Formula	Symmetry	System	Functional	Remark	Result
Cs$_2$Li$_4$AsSb	Pmm2, No. 25	neutral Cs vacancy (16-fold site), supercell size: 32 atoms	r2SCAN	-	maximum displacement of a host atom from its unrelaxed position 0.173 angstrom
BeCu$_2$Br$_4$(100) slab	I$\bar{4}$2m, No. 121	11.2 Å thick film	r2SCAN+SOC	doubtful: it includes the strain energy of another functional's geometry	E$_{surf}$ 0.14 J m⁻²